Crystal, Space group, System, Method, Result
L12 ScPt3, -, -, MS2, density 16.96 g/cm³; states at Fermi level 0.69 per eV per atom
(110) Zr2NbO2N3 surface, Cmcm, -, DFT (r2SCAN), surface energy 0.96 J/m²
(110) NbMo2O6 surface, P42/mnm, slab: large, RPBE, adsorption energy of H by RPBE -0.55 eV
Mg3CoO4, Pm-3m, -, r2SCAN+U+rVV10, shear modulus 123 GPa; Young's modulus 300 GPa